First-principles data

Crystal & Space group & Case & Functional & Density of states within about 0.4 eV of the Fermi level [states/eV per atom] \\
\hline
Hf2Zr2C3 & P-1 & nitrogen dopant on a carbon site (next to 3 Hf and 3 Zr), 1 in 12 & PBEsol & 0.341 \\